Relaxed structures from a DFT study of these cases:
- an O vacancy with 2 N in place of 2 O beside it near the interface of amorphous HfO2 on monolayer WS2
- an O vacancy near the interface of amorphous HfO2 on monolayer WS2

They can include metastable forms and reference structures, such as a clean host or a free molecule. Learned potentials proposed many of the starting structures, and made any amorphous part.

A periodic cell (H8Hf46N2O93S32W16, charge +2), relaxed in r2SCAN+rVV10:
197
Lattice="12.6808 0 0 0 10.9819 0 0 0 19.6542" pbc="T T T"
S 1.452 1.344 1.545
S 4.585 1.348 1.541
S 7.747 1.339 1.479
S 10.972 1.34 1.506
S 6.162 4.083 1.508
S 9.369 4.067 1.48
S 12.562 4.07 1.507
S 1.454 6.828 1.513
S 7.752 6.828 1.477
S 10.961 6.813 1.46
S 3.036 9.593 1.529
S 6.172 9.587 1.529
S 9.369 9.588 1.48
S 12.569 9.592 1.479
S 3.016 4.082 1.565
S 4.577 6.847 1.553
W 9.348 0.43 3.03
W 7.771 3.173 3.042
W 9.352 5.913 3.021
W 7.773 8.656 3.046
W 10.972 8.655 3.013
W 3.02 0.425 3.116
W 6.186 0.43 3.086
W 12.544 0.413 3.085
W 1.436 3.168 3.121
W 4.607 3.173 3.111
W 10.954 3.179 3.062
W 3.017 5.918 3.111
W 6.189 5.917 3.071
W 12.539 5.909 3.055
W 1.445 8.658 3.069
W 4.606 8.669 3.106
S 10.909 1.332 4.599
S 7.784 1.354 4.617
S 6.217 4.093 4.637
S 9.355 4.097 4.605
S 12.514 4.101 4.647
S 1.419 6.831 4.648
S 7.791 6.833 4.608
S 10.924 6.825 4.569
S 12.533 9.549 4.605
S 9.382 9.555 4.557
S 1.425 1.329 4.685
S 4.612 1.34 4.674
S 3.027 4.095 4.692
S 4.623 6.829 4.659
S 3.012 9.562 4.665
S 6.216 9.575 4.653
H 11.335 7.631 6.675
H 8.743 9.948 6.692
H 8.881 3.462 7.118
O 11.694 10.601 7.193
O 11.808 2.45 7.269
O 12.095 7.645 7.274
O 8.912 10.656 7.323
Hf 10.466 1.098 7.395
H 6.279 5.476 7.394
O 6.656 6.359 7.557
O 3.364 6.744 7.56
O 5.294 3.999 7.784
O 8.803 2.889 7.902
N 1.421 4.521 7.883
O 4.151 9.983 7.883
O 1.782 9.993 7.975
N 2.233 3.25 8.055
Hf 3.559 4.865 8.199
O 4.958 1.294 8.289
Hf 2.879 0.719 8.393
Hf 0.12 6.029 8.382
Hf 12.555 9.405 8.452
O 11.297 4.767 8.556
Hf 3.159 8.352 8.617
O 7.39 8.992 8.557
Hf 6.523 2.712 8.67
Hf 0.211 3.034 8.803
Hf 5.889 10.379 8.773
O 1.19 7.694 9.018
O 7.386 0.78 9.191
O 10.342 0.692 9.346
O 0.942 1.184 9.313
Hf 7.126 7.029 9.299
O 9.117 6.356 9.363
O 10.642 8.823 9.424
Hf 9.01 9.998 9.391
O 5.123 7.952 9.519
O 7.399 4.473 9.614
Hf 9.545 4.342 9.664
O 3.62 5.273 10.183
O 3.105 0.254 10.284
O 12.247 6.456 10.371
O 0.388 9.752 10.421
O 5.888 2.593 10.548
O 11.239 3.09 10.45
O 0.956 3.811 10.606
O 2.955 8.274 10.746
O 5.727 10.576 10.713
O 8.406 8.465 10.835
O 8.603 2.699 10.924
Hf 10.171 7.292 10.923
O 6.389 6.256 11.132
Hf 0.82 7.936 11.21
Hf 1.116 0.557 11.251
Hf 10.268 1.527 11.262
Hf 4.482 6.932 11.282
O 8.793 10.919 11.254
Hf 7.03 1.085 11.411
O 10.253 5.261 11.378
Hf 6.737 4.205 11.621
Hf 2.731 4.036 11.688
Hf 12.218 4.709 11.782
Hf 4.004 10.208 11.854
O 1.482 5.637 12.062
O 11.589 8.194 12.092
O 12.006 0.801 12.196
O 1.987 2.165 12.3
O 4.828 4.274 12.388
O 5.147 8.593 12.432
O 2.067 10.284 12.51
Hf 8.222 9.29 12.748
O 4.59 0.657 12.976
O 6.873 2.45 13.005
O 8.153 4.712 13.03
O 9.259 7.386 12.981
O 1.437 7.957 13.084
O 9.763 1.721 13.236
O 3.71 6.588 13.187
O 7.106 10.883 13.152
O 12.348 3.561 13.41
O 9.921 9.846 13.482
O 2.692 4.126 13.747
O 12.148 6.143 13.681
Hf 1.748 6.163 14.099
Hf 11.014 7.974 14.069
Hf 11.118 0.407 14.154
O 5.992 5.992 14.245
Hf 1.341 2.566 14.26
Hf 8.525 3.052 14.282
Hf 5.012 7.801 14.334
Hf 8.035 6.313 14.41
O 7.166 8.341 14.368
Hf 1.571 9.499 14.435
Hf 5.888 0.921 14.455
Hf 4.608 4.53 14.517
O 12.209 9.644 14.509
O 1.746 0.553 14.759
O 3.519 9.104 14.864
O 4.739 2.522 15.134
O 9.984 6.21 15.154
Hf 11.541 4.809 15.256
O 12.427 1.744 15.383
O 10.184 3.278 15.449
O 0.909 4.607 15.413
O 1.265 7.598 15.443
O 7.501 1.824 15.519
O 7.803 4.554 15.515
O 3.394 5.879 15.541
O 5.681 10.321 15.642
O 10.141 0.571 15.823
O 9.939 8.737 15.869
O 2.24 2.625 16.178
O 5.227 7.84 16.371
O 11.953 6.536 16.514
O 7.835 6.963 16.473
O 5.267 4.52 16.62
Hf 7.049 8.92 16.61
O 1.611 9.688 16.712
Hf 1.266 0.73 16.805
Hf 3.872 9.525 16.881
Hf 11.199 2.095 17.079
Hf 4.22 2.483 17.127
Hf 10.13 7.143 17.135
O 8.053 10.56 17.128
O 11.784 4.084 17.222
O 3.33 0.553 17.347
Hf 7.19 5.096 17.341
Hf 0.781 7.755 17.335
O 12.032 0.138 17.441
Hf 1.194 4.016 17.375
Hf 10.219 10.204 17.377
Hf 7.732 1.583 17.502
Hf 3.781 6.014 17.51
O 3.049 7.935 17.846
O 5.794 1.588 17.924
O 1.601 5.953 17.926
O 11.55 8.495 17.978
O 0.519 2.225 18.07
O 7.824 3.461 18.137
O 3.236 4.024 18.091
O 5.632 9.493 18.148
O 9.715 1.281 18.217
O 9.137 5.689 18.246
O 8.88 8.546 18.241
O 5.674 6.118 18.522
H 5.812 10.37 18.524
H 9.519 4.912 18.672
H 5.844 6.887 19.079
H 8.76 8.401 19.186

A periodic cell (H8Hf46N2O93S32W16, charge +3, net moment 1 μB), relaxed in r2SCAN+rVV10:
197
Lattice="12.6808 0 0 0 10.9819 0 0 0 19.6542" pbc="T T T"
S 7.916 1.413 1.485
S 11.152 1.407 1.496
S 0.064 4.138 1.515
S 9.545 4.135 1.486
S 6.339 4.158 1.53
S 1.638 6.896 1.526
S 7.923 6.895 1.492
S 11.139 6.877 1.463
S 0.073 9.656 1.479
S 3.219 9.665 1.544
S 6.348 9.659 1.54
S 9.547 9.651 1.467
S 1.637 1.418 1.554
S 4.766 1.423 1.559
S 3.203 4.158 1.587
S 4.758 6.927 1.587
W 9.528 0.494 3.018
W 9.532 5.981 3.029
W 11.149 8.724 3.009
W 0.041 0.479 3.083
W 3.201 0.497 3.129
W 6.366 0.501 3.1
W 1.615 3.239 3.134
W 4.79 3.245 3.134
W 7.953 3.243 3.053
W 11.131 3.242 3.063
W 0.036 5.978 3.062
W 3.195 5.993 3.135
W 6.369 5.99 3.096
W 1.625 8.728 3.08
W 4.787 8.747 3.128
W 7.955 8.728 3.052
S 7.977 1.421 4.622
S 11.083 1.387 4.589
S 9.54 4.165 4.612
S 7.978 6.907 4.621
S 11.103 6.902 4.571
S 0.026 9.616 4.61
S 9.57 9.629 4.556
S 1.598 1.396 4.693
S 4.795 1.409 4.69
S 0.004 4.168 4.651
S 3.205 4.168 4.712
S 6.405 4.162 4.657
S 1.587 6.906 4.66
S 4.802 6.906 4.683
S 3.186 9.637 4.681
S 6.402 9.649 4.667
H 8.646 9.89 6.706
H 11.373 7.288 6.818
H 8.84 3.461 7.115
O 11.646 10.53 7.233
O 11.709 2.425 7.252
H 6.34 5.501 7.298
O 8.83 10.602 7.329
Hf 10.398 1.02 7.356
O 12.115 7.407 7.43
O 6.704 6.37 7.526
O 3.326 6.714 7.492
O 5.287 3.993 7.702
N 1.426 4.365 7.771
O 8.744 2.897 7.904
N 2.155 3.229 7.967
O 1.733 9.875 7.994
O 4.122 9.894 7.972
Hf 3.569 4.86 8.093
O 4.872 1.282 8.261
Hf 2.837 0.58 8.404
Hf 12.496 9.262 8.428
O 11.253 4.725 8.596
O 7.312 8.986 8.602
Hf 6.49 2.734 8.656
Hf 0.179 5.877 8.65
Hf 3.158 8.243 8.683
Hf 5.877 10.439 8.736
Hf 0.076 2.94 8.793
O 1.22 7.584 9.138
O 7.339 0.827 9.182
O 10.27 0.698 9.319
O 0.936 1.189 9.325
Hf 7.077 7.013 9.305
O 9.077 6.333 9.405
O 10.586 8.797 9.424
Hf 8.97 9.968 9.407
O 5.053 7.727 9.535
O 7.335 4.473 9.6
Hf 9.489 4.334 9.662
O 3.554 5.24 10.067
O 3.04 0.182 10.294
O 0.861 4.24 10.266
O 0.318 9.732 10.368
O 5.826 2.604 10.53
O 11.286 3.026 10.482
O 12.135 6.521 10.478
O 5.666 10.564 10.677
O 2.959 8.227 10.831
O 8.364 8.467 10.849
O 8.571 2.713 10.919
Hf 10.116 7.282 10.974
O 6.426 6.255 11.181
O 8.732 10.923 11.246
Hf 1.038 0.501 11.255
Hf 10.211 1.502 11.273
Hf 0.77 7.978 11.269
Hf 6.963 1.088 11.399
O 10.197 5.216 11.398
Hf 4.487 6.81 11.363
Hf 2.66 4.08 11.623
Hf 6.692 4.209 11.611
Hf 12.14 4.716 11.792
Hf 3.957 10.121 11.837
O 1.768 2.286 12.109
O 1.44 5.614 12.104
O 11.517 8.258 12.128
O 11.933 0.737 12.2
O 4.723 4.461 12.27
O 5.164 8.543 12.412
O 1.991 10.233 12.49
Hf 8.147 9.281 12.763
O 4.486 0.593 12.978
O 6.765 2.463 12.982
O 8.09 4.698 13.036
O 9.202 7.372 12.991
O 1.353 7.935 13.133
O 7.028 10.888 13.127
O 9.696 1.709 13.233
O 3.643 6.626 13.287
O 12.257 3.542 13.393
O 9.833 9.844 13.517
O 2.671 4.07 13.702
O 12.056 6.123 13.655
Hf 1.699 6.145 14.137
Hf 10.948 7.975 14.096
Hf 11.046 0.395 14.176
Hf 1.259 2.581 14.233
O 5.924 6.01 14.249
Hf 8.45 3.036 14.284
Hf 5.797 0.896 14.447
Hf 7.972 6.299 14.421
Hf 4.99 7.854 14.356
O 7.134 8.34 14.396
Hf 4.544 4.551 14.537
Hf 1.506 9.492 14.456
O 12.142 9.641 14.542
O 1.663 0.568 14.701
O 3.461 9.12 14.86
O 4.684 2.524 15.11
O 9.91 6.199 15.17
Hf 11.459 4.798 15.251
O 12.36 1.758 15.382
O 10.103 3.27 15.45
O 0.833 4.575 15.375
O 7.427 1.79 15.495
O 7.718 4.537 15.511
O 1.231 7.585 15.469
O 3.277 5.775 15.593
O 5.63 10.274 15.618
O 10.072 0.572 15.841
O 9.875 8.729 15.893
O 2.175 2.624 16.149
O 5.15 7.817 16.391
O 11.893 6.546 16.489
O 7.768 6.944 16.489
O 5.202 4.51 16.615
Hf 6.993 8.902 16.65
O 1.551 9.693 16.699
Hf 1.202 0.739 16.78
Hf 3.802 9.512 16.891
Hf 11.135 2.09 17.09
Hf 4.159 2.479 17.11
O 7.996 10.543 17.137
O 11.723 4.084 17.211
Hf 10.071 7.134 17.15
O 3.27 0.551 17.314
O 11.978 0.134 17.43
Hf 1.134 4.007 17.361
Hf 7.135 5.077 17.351
Hf 0.718 7.748 17.353
Hf 10.162 10.197 17.405
Hf 7.677 1.567 17.482
Hf 3.709 5.993 17.539
O 5.738 1.581 17.89
O 1.522 5.938 17.937
O 2.972 7.924 17.854
O 11.491 8.483 17.996
O 0.463 2.221 18.058
O 7.788 3.439 18.123
O 3.164 4 18.096
O 9.661 1.259 18.23
O 5.558 9.5 18.156
O 9.076 5.678 18.255
O 8.814 8.535 18.263
O 5.608 6.064 18.534
H 5.737 10.377 18.532
H 9.46 4.908 18.695
H 5.769 6.77 19.173
H 8.684 8.349 19.2

A periodic cell (H8Hf46N2O93S32W16, charge +3, net moment 1 μB), relaxed in r2SCAN+rVV10:
197
Lattice="12.6808 0 0 0 10.9819 0 0 0 19.6542" pbc="T T T"
S 10.922 6.875 1.443
S 1.419 1.407 1.523
S 4.558 1.412 1.526
S 7.717 1.407 1.471
S 10.933 1.407 1.486
S 6.132 4.146 1.5
S 9.328 4.128 1.473
S 12.524 4.132 1.489
S 1.423 6.888 1.494
S 4.55 6.905 1.535
S 7.718 6.889 1.465
S 3.006 9.654 1.509
S 6.142 9.652 1.515
S 9.334 9.657 1.462
S 12.532 9.655 1.453
S 2.987 4.146 1.551
W 9.318 0.496 3.014
W 7.736 3.236 3.035
W 10.918 3.24 3.043
W 9.315 5.975 3.005
W 12.503 5.972 3.032
W 1.409 8.722 3.043
W 7.741 8.721 3.026
W 10.937 8.72 2.988
W 2.987 0.488 3.092
W 6.154 0.492 3.07
W 12.505 0.479 3.056
W 1.4 3.229 3.096
W 4.574 3.235 3.095
W 2.986 5.982 3.092
W 6.155 5.98 3.058
W 4.575 8.73 3.084
S 10.891 6.888 4.542
S 9.353 9.621 4.533
S 7.753 1.411 4.603
S 10.882 1.397 4.58
S 6.179 4.156 4.627
S 9.324 4.161 4.59
S 12.481 4.162 4.621
S 1.384 6.897 4.618
S 4.59 6.895 4.639
S 7.757 6.899 4.59
S 2.98 9.625 4.633
S 6.184 9.636 4.629
S 12.499 9.619 4.569
S 1.386 1.391 4.653
S 4.578 1.401 4.652
S 2.988 4.154 4.665
H 11.319 7.834 6.612
H 8.794 9.888 6.731
O 11.692 10.685 7.104
H 8.817 3.455 7.152
O 12.114 7.788 7.156
O 11.758 2.499 7.282
O 8.936 10.616 7.344
Hf 10.421 1.133 7.434
H 6.174 5.418 7.454
O 6.673 6.255 7.536
O 3.375 6.669 7.541
N 2.906 2.681 7.614
O 4.225 9.85 7.849
O 8.734 2.826 7.889
O 5.201 3.962 7.911
O 1.817 9.947 7.866
O 5.099 1.143 8.24
N 1.234 4.752 8.152
Hf 3.344 4.82 8.207
Hf 3.008 0.59 8.32
Hf 12.582 6.199 8.443
Hf 12.562 9.515 8.385
O 11.163 4.815 8.566
Hf 3.135 8.298 8.581
O 7.463 8.888 8.585
Hf 6.49 2.665 8.659
Hf 0.11 3.163 8.823
Hf 5.944 10.238 8.82
O 1.114 7.794 9.025
O 1.115 1.373 9.155
O 7.441 0.666 9.252
Hf 7.111 6.917 9.296
O 10.407 0.651 9.359
O 9.104 6.364 9.444
O 10.698 8.77 9.41
Hf 9.052 9.948 9.428
O 5.135 7.918 9.499
O 7.392 4.466 9.631
Hf 9.513 4.344 9.735
O 3.576 5.195 10.193
O 3.13 0.259 10.27
O 0.367 9.938 10.333
O 11.238 3.096 10.406
O 5.907 2.529 10.545
O 12.269 6.487 10.476
O 0.98 3.573 10.716
O 2.942 8.27 10.693
O 5.717 10.533 10.745
O 8.622 2.679 10.937
O 8.457 8.474 10.895
Hf 10.193 7.272 10.991
O 6.341 6.204 11.145
Hf 1.167 0.717 11.161
Hf 0.782 8.137 11.193
Hf 10.296 1.515 11.275
Hf 4.448 6.91 11.255
O 8.87 10.905 11.294
Hf 7.068 1.028 11.397
O 10.281 5.239 11.424
Hf 6.727 4.152 11.638
Hf 2.779 3.977 11.766
Hf 12.268 4.677 11.825
Hf 3.968 10.186 11.854
O 1.497 5.507 12.108
O 11.591 8.285 12.121
O 12.06 0.854 12.188
O 2.107 2.101 12.405
O 4.843 4.176 12.433
O 5.086 8.549 12.424
O 1.968 10.267 12.417
Hf 8.267 9.28 12.79
O 4.536 0.584 13.039
O 6.892 2.398 13.007
O 8.149 4.683 13.036
O 9.302 7.367 13.023
O 1.469 7.919 13.037
O 7.095 10.84 13.141
O 9.792 1.711 13.246
O 3.719 6.511 13.161
O 12.361 3.53 13.451
O 9.948 9.846 13.547
O 12.15 6.124 13.669
O 2.724 4.091 13.823
Hf 1.768 6.136 14.094
Hf 11.051 7.965 14.111
Hf 11.156 0.411 14.161
Hf 1.375 2.529 14.303
Hf 8.535 3.022 14.292
O 6.006 5.955 14.254
Hf 5.002 7.746 14.321
Hf 5.889 0.893 14.447
Hf 8.047 6.285 14.419
O 7.164 8.31 14.365
Hf 1.588 9.486 14.397
O 12.238 9.641 14.537
Hf 4.634 4.492 14.551
O 1.776 0.52 14.78
O 3.529 9.082 14.847
O 4.762 2.488 15.174
O 9.987 6.166 15.178
Hf 11.556 4.78 15.254
O 12.457 1.712 15.42
O 0.926 4.598 15.437
O 1.272 7.594 15.411
O 7.514 1.793 15.527
O 10.198 3.246 15.463
O 7.808 4.524 15.529
O 3.431 5.899 15.54
O 5.694 10.319 15.668
O 10.177 0.546 15.838
O 9.956 8.707 15.887
O 2.252 2.594 16.216
O 5.237 7.829 16.36
O 11.968 6.539 16.479
O 7.841 6.942 16.481
Hf 7.055 8.904 16.594
O 5.273 4.499 16.652
O 1.63 9.661 16.712
Hf 1.273 0.695 16.828
Hf 3.882 9.504 16.868
Hf 11.211 2.077 17.098
Hf 10.145 7.108 17.142
O 8.07 10.533 17.146
Hf 4.232 2.446 17.159
O 11.789 4.076 17.235
Hf 7.194 5.079 17.348
Hf 0.797 7.741 17.314
O 3.34 0.524 17.38
Hf 1.201 3.999 17.391
Hf 10.234 10.178 17.385
O 12.045 0.114 17.486
Hf 7.74 1.561 17.505
Hf 3.79 5.998 17.514
O 1.608 5.941 17.932
O 3.069 7.917 17.853
O 5.809 1.561 17.967
O 11.576 8.459 17.993
O 0.522 2.21 18.096
O 3.245 4.006 18.114
O 9.719 1.265 18.234
O 7.825 3.443 18.156
O 5.647 9.454 18.158
O 9.143 5.672 18.273
O 8.911 8.517 18.257
O 5.683 6.142 18.536
H 5.831 10.34 18.51
H 9.525 4.862 18.633
H 5.851 7.001 18.945
H 8.776 8.321 19.19

A periodic cell (H8Hf46N2O93S32W16, charge +4), relaxed in r2SCAN+rVV10:
197
Lattice="12.6808 0 0 0 10.9819 0 0 0 19.6542" pbc="T T T"
S 1.561 1.538 1.549
S 4.696 1.543 1.548
S 7.854 1.533 1.49
S 11.081 1.535 1.503
S 6.28 4.28 1.526
S 9.48 4.257 1.504
S 12.665 4.263 1.522
S 1.558 7.018 1.519
S 7.86 7.017 1.496
S 11.065 7.003 1.479
S 3.146 9.785 1.535
S 6.277 9.786 1.542
S 9.479 9.776 1.473
S 12.671 9.78 1.484
S 3.128 4.282 1.57
S 4.692 7.044 1.573
W 9.464 0.617 3.025
W 9.463 6.105 3.043
W 11.074 8.85 3.027
W 3.129 0.62 3.119
W 6.293 0.626 3.098
W 12.648 0.604 3.085
W 1.546 3.361 3.125
W 4.716 3.367 3.117
W 7.886 3.363 3.06
W 11.061 3.362 3.079
W 3.122 6.114 3.121
W 6.299 6.113 3.095
W 12.645 6.103 3.07
W 1.551 8.853 3.072
W 4.712 8.865 3.12
W 7.885 8.856 3.052
S 7.906 1.535 4.624
S 11.022 1.51 4.604
S 6.324 4.279 4.645
S 9.467 4.287 4.628
S 7.906 7.04 4.615
S 11.036 7.025 4.589
S 12.643 9.742 4.615
S 9.488 9.758 4.575
S 1.531 1.521 4.686
S 4.718 1.537 4.679
S 3.134 4.288 4.694
S 12.626 4.288 4.661
S 1.523 7.035 4.652
S 4.72 7.025 4.684
S 3.115 9.762 4.671
S 6.321 9.771 4.664
H 11.409 7.411 6.818
H 8.489 9.825 6.804
H 8.569 3.358 6.983
H 6.479 5.4 7.011
O 11.299 10.543 7.148
O 7.037 6.154 7.261
Hf 10.046 1.034 7.383
O 11.322 2.469 7.363
O 8.367 10.543 7.445
O 12.11 7.584 7.466
O 8.479 2.72 7.714
O 5.364 4.097 7.748
N 1.945 3.596 7.881
O 2.257 6.387 7.875
O 1.685 9.958 7.903
O 4.177 9.762 8.035
O 5.033 1.201 8.084
N 2.892 2.852 8.193
Hf 2.939 0.567 8.382
Hf 3.643 4.893 8.36
Hf 12.358 9.474 8.383
O 11.327 4.88 8.506
Hf 2.939 8.223 8.549
Hf 6.028 10.388 8.501
Hf 6.465 2.703 8.605
Hf 12.54 3.014 8.765
Hf 0.285 6.127 8.766
O 7.213 8.729 8.823
O 4.698 6.915 8.973
Hf 7.06 6.669 9.116
O 0.949 1.383 9.22
O 10.126 0.675 9.34
O 1.02 7.967 9.318
O 7.319 0.757 9.354
O 7.433 4.481 9.531
O 9.079 6.41 9.455
O 10.562 8.819 9.489
Hf 9.588 4.437 9.64
Hf 8.885 9.9 9.572
O 0.812 4.48 9.886
O 3.021 0.322 10.29
O 0.105 10.07 10.299
O 3.657 4.989 10.354
O 5.87 2.595 10.517
O 11.391 3.019 10.49
O 5.536 10.372 10.467
O 12.239 6.626 10.64
O 3.164 8.396 10.55
O 8.744 2.923 10.906
O 8.465 8.495 11.036
O 6.334 6.151 11.084
Hf 10.159 7.297 11.065
Hf 1.012 0.683 11.158
Hf 4.461 6.862 11.155
Hf 10.14 1.529 11.308
O 10.284 5.24 11.347
Hf 0.613 8.376 11.329
Hf 6.684 0.887 11.417
O 8.667 10.968 11.363
Hf 6.878 4.104 11.618
Hf 12.276 4.707 11.774
Hf 3.943 10.126 11.758
Hf 3.099 3.875 11.946
O 11.961 0.834 12.224
O 1.855 2.291 12.183
O 1.534 5.148 12.21
O 11.505 8.405 12.211
O 1.867 10.171 12.312
O 5.053 8.483 12.372
O 5.04 4.006 12.597
O 4.73 0.701 12.683
O 6.997 2.302 12.944
Hf 8.244 9.258 12.899
O 3.713 6.335 12.981
O 1.545 7.833 12.975
O 8.191 4.656 13.079
O 9.298 7.326 13.099
O 6.944 10.699 13.169
O 9.753 1.679 13.279
O 12.242 3.517 13.421
O 12.079 6.098 13.546
O 9.909 9.84 13.642
O 2.874 3.929 13.962
Hf 1.833 6.065 14.059
Hf 11.131 0.378 14.177
O 5.999 5.948 14.204
Hf 11.028 7.909 14.239
Hf 1.278 2.561 14.269
Hf 8.501 2.976 14.323
Hf 4.946 7.668 14.284
O 7.109 8.273 14.411
Hf 1.59 9.448 14.377
Hf 5.879 0.86 14.471
Hf 8.01 6.254 14.461
O 12.239 9.591 14.571
O 1.706 0.54 14.653
Hf 4.76 4.413 14.66
O 3.572 9.176 14.729
O 4.741 2.385 15.232
Hf 11.514 4.754 15.156
O 9.908 6.055 15.237
O 0.908 4.584 15.349
O 1.405 7.566 15.345
O 12.41 1.733 15.422
O 3.528 5.959 15.443
O 7.46 1.714 15.528
O 10.148 3.227 15.477
O 7.637 4.457 15.524
O 5.657 10.363 15.737
O 10.147 0.539 15.858
O 9.857 8.655 15.919
O 2.169 2.564 16.198
O 11.926 6.759 16.153
O 5.191 7.841 16.299
O 7.792 6.881 16.513
Hf 7.033 8.847 16.625
O 1.623 9.671 16.602
O 5.228 4.454 16.702
Hf 1.205 0.706 16.779
Hf 3.878 9.519 16.833
Hf 11.142 2.095 17.103
Hf 4.165 2.406 17.203
O 11.747 4.173 17.16
Hf 10.132 7.068 17.169
Hf 0.779 7.774 17.224
O 8.038 10.49 17.151
O 3.273 0.512 17.372
Hf 1.146 3.995 17.353
Hf 7.178 5.036 17.398
Hf 10.194 10.171 17.415
O 12.023 0.089 17.452
Hf 7.681 1.501 17.541
Hf 3.744 6.014 17.482
O 1.532 5.968 17.801
O 3.033 7.927 17.792
O 5.76 1.59 18.009
O 11.57 8.388 17.983
O 0.417 2.23 18.053
O 7.88 3.388 18.108
O 3.156 4.028 18.064
O 9.693 1.206 18.24
O 5.608 9.341 18.166
O 9.102 5.656 18.301
O 8.897 8.482 18.268
O 5.615 6.112 18.503
H 5.812 10.126 18.694
H 9.478 4.891 18.755
H 5.772 6.887 19.061
H 8.748 8.272 19.198

A periodic cell (H8Hf46N2O93S32W16, charge +3, net moment 1 μB), relaxed in r2SCAN+rVV10:
197
Lattice="12.6808 0 0 0 10.9819 0 0 0 19.6542" pbc="T T T"
S 1.569 1.5 1.55
S 4.703 1.504 1.549
S 7.863 1.494 1.49
S 11.089 1.496 1.503
S 6.286 4.244 1.528
S 9.486 4.221 1.502
S 12.675 4.226 1.522
S 1.567 6.98 1.525
S 7.867 6.98 1.5
S 11.074 6.966 1.481
S 3.153 9.746 1.539
S 6.287 9.743 1.545
S 9.488 9.736 1.481
S 12.679 9.739 1.489
S 3.136 4.242 1.573
S 4.7 7.005 1.578
W 9.474 0.58 3.029
W 9.471 6.067 3.044
W 11.083 8.811 3.032
W 3.137 0.582 3.122
W 6.301 0.586 3.098
W 12.657 0.566 3.086
W 1.554 3.323 3.128
W 4.724 3.328 3.119
W 7.893 3.326 3.059
W 11.069 3.325 3.076
W 3.131 6.074 3.125
W 6.307 6.074 3.1
W 12.652 6.063 3.073
W 1.559 8.814 3.078
W 4.719 8.826 3.124
W 7.894 8.816 3.059
S 7.912 1.496 4.619
S 11.034 1.477 4.607
S 9.476 4.248 4.625
S 7.914 6.998 4.622
S 11.044 6.985 4.594
S 9.499 9.72 4.58
S 12.65 9.706 4.621
S 1.537 1.483 4.687
S 4.727 1.498 4.681
S 3.143 4.247 4.697
S 6.333 4.239 4.65
S 12.632 4.248 4.661
S 1.531 6.993 4.658
S 4.728 6.986 4.688
S 3.123 9.724 4.675
S 6.329 9.734 4.667
H 8.502 9.823 6.815
H 11.388 7.379 6.884
H 8.512 3.323 6.953
H 6.356 5.412 7.086
O 11.327 10.565 7.165
O 6.93 6.17 7.289
Hf 10.042 1.035 7.391
O 11.231 2.535 7.378
O 8.384 10.563 7.431
O 12.129 7.569 7.477
O 8.395 2.655 7.65
N 1.69 3.546 7.622
O 5.271 4.065 7.785
O 2.357 6.364 7.921
O 1.687 9.97 7.905
N 2.713 2.725 7.969
O 4.168 9.784 7.992
O 5.037 1.202 8.108
Hf 3.443 4.626 8.299
Hf 2.912 0.61 8.355
Hf 12.389 9.473 8.39
O 11.357 4.911 8.527
Hf 6.006 10.374 8.52
Hf 6.443 2.697 8.604
Hf 2.998 8.224 8.591
Hf 12.575 3.021 8.699
Hf 0.344 6.099 8.761
O 7.267 8.76 8.801
Hf 7.033 6.71 9.139
O 4.836 7.207 9.121
O 0.848 1.34 9.237
O 10.122 0.696 9.35
O 1.045 7.953 9.283
O 7.315 0.746 9.365
O 7.432 4.49 9.515
O 9.082 6.426 9.461
O 10.568 8.839 9.489
Hf 8.887 9.926 9.574
Hf 9.613 4.467 9.66
O 0.839 4.453 9.941
O 2.998 0.339 10.292
O 3.668 5.025 10.291
O 0.132 10.031 10.322
O 5.874 2.591 10.525
O 11.372 3.067 10.493
O 5.522 10.369 10.475
O 12.27 6.626 10.624
O 3.072 8.386 10.623
O 8.739 2.951 10.913
Hf 10.181 7.331 11.047
O 8.471 8.514 11.037
O 6.357 6.151 11.116
Hf 1.005 0.688 11.156
Hf 4.483 6.877 11.163
Hf 10.148 1.566 11.297
Hf 0.679 8.347 11.312
O 8.667 0.007 11.374
Hf 6.682 0.888 11.42
O 10.299 5.279 11.364
Hf 6.873 4.114 11.6
Hf 12.286 4.708 11.742
Hf 3.914 10.149 11.755
Hf 3.062 3.925 11.892
O 11.953 0.85 12.219
O 1.84 2.322 12.167
O 1.536 5.219 12.202
O 11.544 8.393 12.21
O 1.87 10.197 12.343
O 5.05 8.508 12.376
O 5.012 4.039 12.565
O 4.73 0.701 12.692
O 6.985 2.317 12.949
Hf 8.256 9.279 12.895
O 3.719 6.361 13.023
O 1.55 7.86 13.012
O 8.184 4.672 13.075
O 9.308 7.351 13.096
O 6.952 10.715 13.181
O 9.758 1.704 13.276
O 12.261 3.545 13.421
O 12.109 6.126 13.585
O 9.928 9.858 13.625
O 2.852 3.955 13.93
Hf 1.82 6.086 14.072
Hf 11.136 0.399 14.168
O 6.001 5.963 14.227
Hf 11.045 7.923 14.218
Hf 1.286 2.582 14.259
Hf 8.504 2.994 14.311
Hf 4.948 7.69 14.28
O 7.116 8.29 14.407
Hf 1.587 9.466 14.389
Hf 5.878 0.879 14.465
Hf 8.019 6.27 14.45
Hf 4.731 4.439 14.627
O 12.24 9.615 14.584
O 1.717 0.56 14.662
O 3.568 9.181 14.752
O 4.737 2.412 15.212
Hf 11.522 4.772 15.163
O 9.921 6.084 15.228
O 12.417 1.75 15.418
O 0.912 4.594 15.365
O 1.392 7.584 15.371
O 7.46 1.74 15.525
O 10.154 3.244 15.474
O 7.675 4.48 15.528
O 3.506 5.957 15.466
O 5.657 10.379 15.734
O 10.148 0.557 15.85
O 9.865 8.678 15.913
O 2.182 2.586 16.197
O 11.934 6.74 16.207
O 5.196 7.854 16.304
O 7.802 6.904 16.51
Hf 7.035 8.865 16.615
O 1.626 9.689 16.624
O 5.236 4.466 16.685
Hf 1.216 0.725 16.777
Hf 3.879 9.531 16.838
Hf 11.15 2.108 17.095
O 8.04 10.509 17.147
Hf 4.175 2.432 17.187
O 11.753 4.171 17.169
Hf 10.13 7.09 17.162
Hf 0.78 7.784 17.244
O 12.025 0.111 17.45
O 3.284 0.532 17.368
Hf 1.153 4.008 17.358
Hf 7.181 5.052 17.385
Hf 10.2 10.186 17.403
Hf 7.688 1.522 17.53
Hf 3.749 6.024 17.486
O 1.54 5.977 17.826
O 3.039 7.938 17.804
O 5.766 1.603 17.998
O 11.564 8.422 17.983
O 0.434 2.24 18.057
O 7.87 3.407 18.117
O 3.169 4.039 18.072
O 9.695 1.229 18.235
O 5.615 9.365 18.167
O 9.109 5.67 18.296
O 8.896 8.504 18.268
O 5.627 6.125 18.503
H 9.486 4.898 18.737
H 5.821 10.164 18.671
H 5.787 6.911 19.043
H 8.754 8.301 19.2
